DFT results

HgZnSSe (P63mc) / r2SCAN / formation energy: -0.53 eV/atom
SrAu5 (P6/mmm) / PBEsol / formation energy: -0.44 eV/atom
MoCoPt2 (P4/mmm) / PET-OMat-S (machine-learned potential) / formation energy: -0.10 eV/atom
BaCuSeO6 (P312) / PBEsol / formation energy: -1.18 eV/atom
YAuSnS3 (Cmcm) / PET-OMat-S (machine-learned potential) / formation energy: -1.03 eV/atom
RuCoAl (Cmcm) / PBEsol / formation energy: -0.17 eV/atom
Mn2Ti2CSi2 (I4/mmm) / RPA@PBEsol (remark: doubtful: it includes the strain energy of another functional's geometry) / formation energy: -0.46 eV/atom
PdNi7Si8 (Cm) / PBEsol / formation energy: -0.58 eV/atom
CuSiP2 (I-42d) / PET-MAD-S 1.6 (machine-learned potential) / formation energy: -0.18 eV/atom
Hf3Zr3NiSb2 (P-62m) / r2SCAN / formation energy: -0.65 eV/atom
Ag2CdSiO4 (I-4) / HSE06 (remark: doubtful: it includes the strain energy of another functional's geometry) / formation energy: -1.37 eV/atom
In3Al2P2As3 (Imm2) / PET-MAD-S 1.6+D3(BJ) (machine-learned potential) / formation energy: -0.45 eV/atom